Calculations on monoclinic Cu3GaAl2Se6 [No. 5] with r²SCAN (remark: signs depend on the cell's orientation) yield an electronic term of the EO tensor element r61 of 1.21 pm/V, an electronic term of the EO tensor element r43 of -1.11 pm/V, an electronic term of the EO tensor element r12 of 1.20 pm/V, an electronic term of the EO tensor element r32 of -1.11 pm/V, an electronic term of the EO tensor element r52 of 0.24 pm/V and an electronic term of the EO tensor element r63 of 0.24 pm/V.
With r²SCAN, we obtain for orthorhombic Ga5P3Se2S [No. 25] a largest electro-optic tensor element rij of 2.70 pm/V, a max. electro-optic FOM (n³r) of 60.1 pm/V and a max. EO figure of merit n³r/εr (εr parallel to the field) of 5.37 pm/V.